## Cs₂KInCl₆ (space group #148)
GGA-PBEsol results
highest zone-centre vibration of the computed cell: 277.0 cm⁻¹

## InGaAlBN₄ (space group #82)
r²SCAN results
highest zone-centre vibration of the computed cell: 757.5 cm⁻¹

## Sn6Se2TeS3 (space group C2)
GGA-PBEsol results
highest zone-centre vibration of the computed cell: 175.1 cm⁻¹

## Rb2MnI4 (space group I4/mmm), -0.75% biaxial strain in the (001) plane
r²SCAN results
highest zone-centre vibration of the computed cell: 156.0 cm⁻¹
largest spin moment on one atom: 4.565 μB
energy relative to the unstrained cell: 0.409 meV/atom
mean in-plane stress, positive in tension: -0.205 GPa

## Te2AsPI2 (space group Pm)
HSE06+D3 results
highest zone-centre vibration of the computed cell: 299.0 cm⁻¹
energy of mixing from TeAsI and TePI in the P3m1 structure: -2.517 meV/atom

## K4SnGeSe2Te2 (space group Pm)
HSE results
highest zone-centre vibration of the computed cell: 252.8 cm⁻¹
energy of mixing from K2SnSeTe and K2GeSeTe in the P21/m structure: -1.272 meV/atom

## Ir4S3OCl4 (space group P3m1)
HSE06+D3 results
highest zone-centre vibration of the computed cell: 537.1 cm⁻¹

## beta-SrBr2 (space group Fm-3m)
r²SCAN results
highest zone-centre vibration of the computed cell: 115.5 cm⁻¹

## HgZn₂STe₂ (space group #119)
Stillinger-Weber (force field) results
highest zone-centre vibration of the computed cell: 411.4 cm⁻¹

## FrAtBrCl (space group R3m)
GGA-PBEsol results
highest zone-centre vibration of the computed cell: 237.4 cm⁻¹

## ordered Cu₂ZnSiSe₀.₅S₃.₅ (space group #6)
HSE results
highest zone-centre vibration of the computed cell: 521.9 cm⁻¹
energy of mixing from Cu2ZnSiS4 and Cu2ZnSiSe4 in the Pmn21 structure: 5.142 meV/atom

## WFe₄ (space group #69)
EAM (force field) results
highest zone-centre vibration of the computed cell: 306.2 cm⁻¹

## δ-RbPbI₃
GGA-PBEsol results
highest zone-centre vibration of the computed cell: 118.8 cm⁻¹

## ordered Sn₀.₇₅Ge₀.₂₅Te (space group #221)
r²SCAN results
highest zone-centre vibration of the computed cell: 84.84 cm⁻¹

## PdPt₃Al₈ (space group #221)
r²SCAN results
highest zone-centre vibration of the computed cell: 323.2 cm⁻¹
energy of mixing from PdAl2 and PtAl2 in the Fm-3m structure: 1.351 meV/atom

## Na₃AgCl₃Br (space group #221)
AM05 results
highest zone-centre vibration of the computed cell: 191.3 cm⁻¹
energy of mixing from Na4Cl3Br and Ag4Cl3Br in the Pm-3m structure: 15.91 meV/atom

## MnFeInGa (space group #47)
SevenNet-l3i5 (machine-learned potential) results
highest zone-centre vibration of the computed cell: 254.8 cm⁻¹

## ZnS (space group #166)
rVV10 results
highest zone-centre vibration of the computed cell: 349.2 cm⁻¹

## K₂CaCdBi₂ (space group #115)
PET-MAD-S 1.6 (machine-learned potential) results
highest zone-centre vibration of the computed cell: 196.5 cm⁻¹

## half-Heusler LuNiSb (space group F-43m)
GGA-PBEsol results
highest zone-centre vibration of the computed cell: 196.5 cm⁻¹

## ordered Sn₀.₂₅Si₀.₃₇₅Ge₀.₃₇₅ (space group #6)
GFN1-xTB (tight binding) results
highest zone-centre vibration of the computed cell: 387.1 cm⁻¹
energy of mixing from SnGe3 and SnSi3 in the R3m structure: -58.58 meV/atom

## Cu₂CdSnSTe₃ (space group #8)
r²SCAN results
highest zone-centre vibration of the computed cell: 287.6 cm⁻¹

## MgCdZnS3 (space group Cm)
GGA-PBEsol results
highest zone-centre vibration of the computed cell: 349.3 cm⁻¹

## wurtzite-stannite Cu2CdGeS4 (space group Pmn21)
HSE results
highest zone-centre vibration of the computed cell: 401.6 cm⁻¹

## ordered Al₀.₇₅In₀.₂₅P₀.₇₅Sb₀.₂₅ (space group #25)
HSE results
highest zone-centre vibration of the computed cell: 442.6 cm⁻¹
energy of mixing from In4P3Sb and Al4P3Sb in the Pmm2 structure: 6.717 meV/atom

## Rb₃ICl₂F₆ (space group #12)
GGA-PBEsol results
highest zone-centre vibration of the computed cell: 456.1 cm⁻¹
energy of mixing from RbClF2 and RbIF2 in the R-3m structure: 3.398 meV/atom

## CdMgZnTe₃ (space group #8)
r²SCAN results
highest zone-centre vibration of the computed cell: 258.9 cm⁻¹
energy of mixing from CdZn2Te3 and CdMg2Te3 in the Imm2 structure: 6.828 meV/atom

## Ti₂MnTl (space group #123)
MACE-MPA-0 (machine-learned potential) results
highest zone-centre vibration of the computed cell: 215.7 cm⁻¹

## GaSiTe (space group #12)
r²SCAN+rVV10 results
highest zone-centre vibration of the computed cell: 463.8 cm⁻¹

## Hf₂VPd₂ (space group #139)
MACE-MPA-0 (machine-learned potential) results
highest zone-centre vibration of the computed cell: 150.7 cm⁻¹

## Na5Li3S4 (space group Pm)
GGA-PBEsol results
highest zone-centre vibration of the computed cell: 435.5 cm⁻¹

## ordered Zn₀.₇₅Hg₀.₂₅Se (space group #215)
GGA-PBEsol results
highest zone-centre vibration of the computed cell: 210.6 cm⁻¹
energy of mixing from ZnSe and HgSe in the F-43m structure: 14.67 meV/atom